First-principles data

amorphous multicomponent oxide with In, Ga and Zn cations in a mole ratio of 5:1:3, O atom (bonded to 2 In and 1 Ga; to 2 In, 1 Ga and 1 Zn without the defect; 3.97 Å from the defect) at interstitial H (charge -1; as H on metal; nearest metals In at 1.9 Å, In at 2.1 Å, Ga at 2.2 Å, Zn at 3.0 Å and Zn at 3.1 Å) by LAK on r2SCAN geometries (remark: such values missed their lab check; a learned potential made the glass; usually not the lowest form at this charge) -> ¹⁷O C_Q 4.00 MHz
gaseous BCl2(NMe2)⁻, doublet, anion of: dichloro(dimethylamino)borane by ωB97X-D3(BJ) (remark: the ion is at best metastable) -> center-to-ligand B-Cl separation 1.876 Å, r(B-N) 1.482 Å, Cl-B-Cl bond angle 110 deg, Cl–B–N interatomic angle 113 deg